PBE+D3(BJ) predicts that a sheet of Ga2 Se1 Te1 (P63mc) (1 ML) (remark: doubtful) has an electron affinity χ of 3.81 eV.

rev-vdW-DF2 gives a sheet of WMoSe3Te (C2/m) (2 layers) a valence band maximum below the vacuum level of 4.79 eV.